DFT results

According to r²SCAN, FeK2S4V (space group No. 93) has a volume of 24.4 Å³ per atom. According to PBE+U linear response, Monte Carlo, As2GaKMn (space group No. 119) (transition: Néel) has a Néel temperature by linear response of 217 K.